Y2Sc3InN6 (#8), -3.6% biaxial strain in the (001) plane, other dimensions held by GGA-PBE -> electron effective mass 0.24 mₑ
Mg13Ni12Al4 (#217) by GGA-PBE -> maximum local spin moment 0.000 μB
CsAuCuBr3 (#40) by SCAN -> computed direct band gap 1.187 eV
In2AlGaSb4 (#6) by PET-OMat-S (machine-learned potential) (remark: without LO-TO splitting) -> highest Γ-point phonon frequency 285 cm-1